r2SCAN+rVV10 shifted to the HSE06 gap predicts that Cs5AsSe4Cl2 [Amm2] has a long-wavelength refractive index of 1.87, a high-frequency dielectric constant ε_∞ of 3.49, a refractive index n (λ = 589 nm) of 1.95, a birefringence in the long-wavelength limit of 0.012, an optical anisotropy Δn (589 nm) of 0.019 and a direct-transition absorption onset at α = 1 × 10⁴ cm⁻¹ of 2.92 eV. r2SCAN meta-GGA predicts that rhombohedral Nb3Co8Zn [R3m] has a ΔH_f of -0.1 eV per atom. r2SCAN + spin-orbit coupling gives Sr6TeSe5 [C2/m] a SOC-corrected r2SCAN band gap of 2.32 eV. r2SCAN meta-GGA predicts that monoclinic Rh2SnBi [P2_1/c] has a Sn-site V_zz of 8.76 ×10²¹ V/m², an EFG asymmetry parameter η at the Sn site of 0.98, a Bi-site V_zz of 27.9 ×10²¹ V/m², an EFG asymmetry parameter η at the Bi site of 0.65, a Bi quadrupolar coupling magnitude of 284 MHz and a highest-frequency Bi NQR line of 45.7 MHz.